We ran r2SCAN meta-GGA on diffusion of Zr along the Cu(111)–β-Si$_{3}$N$_{4}$(0001) coincidence boundary (coincidence-site match of 9:1 surface cells, θ = 0°, Si$_{3}$N$_{4}$ strain -0.3%, -0.3%) (remark: this method missed its lab check; an idealized interface) and found that its energy of Zr in the substitutional position above its ground-state configuration there is 0.32 eV and its E(Zr interstitial or interstitialcy) − E(most stable Zr state there) is 0.64 eV.